Calculated properties

Calculations on ZnGa2GeN4 in I-42m, No. 121 (evaluated at temperature T = 600 K) with DFT (r2SCAN) yield a lattice contribution to the thermal conductivity of 37 W/m-K, a lattice thermal conductivity without isotope scattering of 38 W/m-K, a κ_L at 100 nm grain size of 17 W/m-K, a phononic thermal diffusivity of 11 mm²/s, a volumetric heat capacity at constant volume of 3.30 MJ/(m³ K) and a C_v-weighted anharmonic phonon linewidth as % of frequency of 0.92. Calculations on haydeeite (Cu3Mg(OH)6Cl2) with r²SCAN+rVV10 yield a Cu RMS displacement per axis at 298 K of 0.096 Å, a Mg RMS displacement per axis at 298 K of 0.094 Å, an O RMS displacement per axis at 298 K of 0.095 Å, a H RMS displacement per axis at 298 K of 0.159 Å and a Cl RMS displacement per axis at 298 K of 0.119 Å.